We ran MS0 on AgO$_2$Pd (space group P2/m) and found that its computed smallest direct gap is 0.869 eV. When S$_2$SeTe$_2$Zn$_5$ (space group R3m) is calculated with Stillinger-Weber (force field), the volume is 23.9 Å³ per atom.